## amorphous form of InGaZnO4, O atom (bonded to 1 In, 1 Ga and 2 Zn; 3.33 Å from the defect) at an O vacancy holding one H (charge -1; as H on metal; the missing O was bonded to 2 In, 1 Ga and 1 Zn; nearest metals In at 2.1 Å, Ga at 2.1 Å, Zn at 2.2 Å, In at 2.3 Å and Zn at 3.3 Å)
LAK on r2SCAN geometries results
remark: such values missed their lab check; a learned potential made the glass; it may ionize in a larger cell; metals trap two of the electrons, and in HSE06 such forms are almost never as stable as charge +1
quadrupole coupling C_Q of ¹⁷O: 2.30 MHz